First-principles data

* free-standing (101)-oriented anatase TiO<sub>2</sub> film (I41/amd, 6 cation layers thick), 2×1 cell, bare, doped with 2 Dy for Ti and 1 O vacancy per 39 Å² cell, dopants in the second cation layer: LDA on r2SCAN+rVV10 geometries (remark: not checked against measurements) solution energy (taking up bixbyite Dy2O3 and giving off rutile TiO2) 0.958 eV per Dy, dopant-induced shift in the vacuum-level step ΔE<sub>vac</sub> (dopant side minus far side) -0.41 eV